Nb in place of one Ni atom 1.4 Å below the Al-terminated NiAl(100) surface
functional: rev-vdW-DF2
remark: this method missed its lab check on pure metals; metastable, as a structure with a displaced host atom lies lower
segregation energy relative to the equivalent site 4.3 Å below the surface (negative if this site is favored): -0.99 eV

Pt (Fm-3m), Ga on Pt's site at the top of the slip by 1/6[11-2] on (111)
functional: PBEsol on r2SCAN geometries
remark: not checked against measurements
E_seg at the site nearest the fault plane, negative for binding: -0.023 eV
segregation energy at the lowest-energy site near the fault (negative = bound): -0.041 eV